Simulation summary

niobium nitride (NbN) [#225], under uniaxial tension along [210], all other stress components relaxed
functional: r2SCAN
remark: in r2SCAN the structure is unstable, or nearly so, even before it's strained
d(Nb–N) of the most stretched bond at tensile strain ε = 6.2%: 2.262 Å
d(Nb–N) of the most stretched bond at tensile strain ε = 6.9%: 2.264 Å
d(Nb–N) of the most stretched bond at tensile strain ε = 7.5%: 2.260 Å